NiCuC4N4 (Cmcm)
functional: BEEF-vdW
remark: doubtful: it relaxed to a cell whose proportions differ from the given one's by over 8%
mean electron mass: 1.55 m_e

Ba2MgH6 (Fm-3m)
functional: DFT (r2SCAN)
calculated smallest direct gap: 2.941 eV